Calculated properties

HSE06 hybrid DFT run on Ca5Bi2O2 in P4/mmm, +3.6% biaxial strain in the (001) plane finished: strain perpendicular to the (001) plane = -1.507 %
r2SCAN meta-GGA run on tetragonal As2CuIrLa2O2 in P-4m2, #115, -3% (001) biaxial strain finished: strain perpendicular to the (001) plane = 4.001 %
r2SCAN meta-GGA run on KLaSn2O6 in I-42m, -1% biaxial strain in the (001) plane finished: strain perpendicular to the (001) plane = 0.755 %
DFT (PBEsol) run on CuAu-type GaInP2, -1.2% (001) biaxial strain finished: strain perpendicular to the (001) plane = 1.183 %
DFT (PBEsol) run on tetragonal Mn2Au3 intermetallic in I4/mmm, #139, +2% (001) biaxial strain finished: strain perpendicular to the (001) plane = -2.021 %
r2SCAN meta-GGA run on Cr5B3 in I4/mcm, +0.75% biaxial strain in the (001) plane finished: strain perpendicular to the (001) plane = -0.464 %
r2SCAN meta-GGA run on NiSiP2 in P-4m2, +1% biaxial strain in the (001) plane finished: strain perpendicular to the (001) plane = -1.059 %
r2SCAN meta-GGA run on tetragonal Hf5Bi4 intermetallic in I4/m, #87, +0.8% (001) biaxial strain finished: strain perpendicular to the (001) plane = -0.648 %
DFT (PBEsol) run on tetragonal Co4Ga intermetallic in I4/m, #87, -1.2% (001) biaxial strain finished: strain perpendicular to the (001) plane = 1.584 %
r2SCAN meta-GGA run on tetragonal CGeSi in I-4m2, #119, -1.5% (001) biaxial strain finished: strain perpendicular to the (001) plane = 1.430 %
r2SCAN meta-GGA run on MgPdAu6 in I4/mmm, -1.6% biaxial strain in the (001) plane finished: strain perpendicular to the (001) plane = 2.643 %
DFT (PBEsol) run on tetragonal titanium chromium nitride Ti2CrN3 in I4/mmm, #139, -0.75% (001) biaxial strain finished: strain perpendicular to the (001) plane = 0.339 %